{"compound": "Ni", "space_group": "Fm-3m, #225", "system": "interstitial N atom, ferromagnetic, most stable site, N next to 6 Ni", "method": "RPBE", "vibrational energy ħω of N in the fixed host (lowest of three modes) [meV]": 67, "vibrational energy ħω of N in the fixed host (middle of three modes) [meV]": 67, "vibrational energy ħω of N in the fixed host (highest of three modes) [meV]": 67}
{"compound": "AlTi", "space_group": "P4/mmm, #123", "system": "N bound to the Ti vacancy, N next to 2 Al and 3 Ti", "method": "DFT (r2SCAN)", "remark": "run without spin, though r2SCAN would give the crystal moments", "vibrational energy ħω of N in the fixed host (lowest of three modes) [meV]": 50, "vibrational energy ħω of N in the fixed host (middle of three modes) [meV]": 65, "vibrational energy ħω of N in the fixed host (highest of three modes) [meV]": 70}
{"compound": "Ru2Al3", "space_group": "I4/mmm", "system": "N trapped at a vacancy of Ru, N next to 5 Al", "method": "DFT (r2SCAN)", "vibrational energy ħω of N in the fixed host (lowest of three modes) [meV]": 67, "vibrational energy ħω of N in the fixed host (middle of three modes) [meV]": 67, "vibrational energy ħω of N in the fixed host (highest of three modes) [meV]": 72}
{"compound": "RhSi", "space_group": "Pnma, #62", "system": "N_i migration, at the highest saddle for diffusion along [010], N next to 2 Si", "method": "DFT (r2SCAN)", "vibrational energy ħω of N in the fixed host (lower of two modes across the path) [meV]": 45, "vibrational energy ħω of N in the fixed host (higher of two modes across the path) [meV]": 125}